At the r2SCAN+rVV10 level, Ti6Ni7Al16 (Fm-3m) shows a formation energy per atom of -0.60 eV/atom.

According to MS2, IrSbTe (P2_13) (remark: doubtful: it includes the strain energy of another functional's geometry) has a formation energy per atom of -0.47 eV/atom.

According to DFT-HSE06, TaRuCo2 (I4/mmm) (remark: doubtful: it includes the strain energy of another functional's geometry) has a formation energy per atom of 0.17 eV/atom.

According to MACE-MPA-0 (machine-learned potential), Cs2CdPb (Cmcm) (remark: doubtful: it relaxed to a cell whose proportions differ from the given one's by over 8%) has a formation energy per atom of -0.14 eV/atom.

According to DFT-PBEsol, CaMgCu (P2_1/c) has a formation energy per atom of -0.11 eV/atom.

At the r2SCAN+SOC level, BaAu2AgGa (I-4m2) (remark: doubtful: it includes the strain energy of another functional's geometry) shows a formation energy per atom of -0.50 eV/atom.

In the lab, Li2ZrO3 (C2/c) shows a formation enthalpy of -1760.2 kJ/mol (298.15 K). According to SevenNet-l3i5 (machine-learned potential), monoclinic lithium metazirconate (C2/c) has a formation energy per atom of -2.70 eV/atom.

At the DFT-PBEsol level, TaW2MoP4 (P-6m2) shows a formation energy per atom of -0.69 eV/atom.

At the PET-OMat-S (machine-learned potential) level, Y2Zn2Pb (P4/mbm) shows a formation energy per atom of -0.43 eV/atom.

At the SevenNet-0+D3(BJ) (machine-learned potential) level, Sr2Ag2ZrSe5 (C2/m) shows a formation energy per atom of -1.27 eV/atom.

According to DFT-r2SCAN, Sr5CaSe6 (P-62m) has a formation energy per atom of -2.23 eV/atom.

At the DFT-PBEsol level, BaSrAl4S4Se4 (C222) shows a formation energy per atom of -1.37 eV/atom.